{"formula": "CaF6Ge", "sg": "P-31c, No. 163", "xc": "DFT (PBEsol)", "optical absorption threshold at 10 per micron [eV]": 7.001, "reflectance (589 nm) [%]": 3.537, "optical constant n at 589 nm": 1.463, "imaginary part of the refractive index at 589 nm": 0.000, "optical constant n at 193 nm": 1.692, "imaginary part of the refractive index at 193 nm": 0.012}
{"formula": "tin cadmium zinc selenide SnCdZnSe3", "sg": "Imm2, No. 44", "xc": "PET-OMAD-S (machine-learned potential)", "remark": "without LO-TO splitting", "maximum zone-center phonon frequency (no LO-TO splitting) [cm⁻¹]": 196}
{"formula": "CaCu2O3", "sg": "Pmmn", "case": "+0.5% biaxial strain in the (001) plane", "xc": "PBEsol+DMFT", "max. long-lived d moment (PM state) [Bohr magnetons]": 0.822, "maximum equal-time d-shell moment [Bohr magnetons]": 0.930}
{"formula": "Hg3MgS2Se2", "sg": "R3m, No. 160", "case": "ε_biax = +1% in the (0001) plane", "xc": "DFT (r2SCAN)", "unit cell dimension a [Å]": 4.295, "lattice constant c [Å]": 40.95, "density ρ [g cm⁻³]": 6.457, "mean nearest-neighbour (NN) spacing [Å]": 2.571, "minimum first-shell distance around Hg [Å]": 2.582, "first-shell Hg bond distance (max.) [Å]": 2.693}
{"formula": "zirconium tantalum niobium antimonide ZrTaNbSb", "sg": "I4/mmm, No. 139", "xc": "PBEsol+SOC", "DOS near EF (about ±0.2 eV) [states/eV per atom]": 0.711}
{"formula": "AsCu3S3Se", "sg": "Amm2, No. 38", "xc": "DFT (r2SCAN)", "volume [Å^3/atom]": 18.9}
{"formula": "calcium cobalt copper silicide CaCoCuSi2", "sg": "I-4m2, No. 119", "xc": "hybrid DFT (HSE06)", "remark": "doubtful: a missing or small moment may come from starting with too little spin, or none", "volume [Å^3/atom]": 15.4}
{"formula": "intermetallic Ag5Cu3", "sg": "I4mm, No. 107", "case": "-2% [100] uniaxial strain", "xc": "DFT (r2SCAN)", "lattice constant c [Å]": 15.40, "density ρ [g cm⁻³]": 10.05, "mean nearest-neighbour (NN) spacing [Å]": 2.655, "minimum first-shell distance around Ag [Å]": 2.593, "first-shell Ag bond distance (max.) [Å]": 2.956, "⟨ε⊥⟩ [%]": 0.840}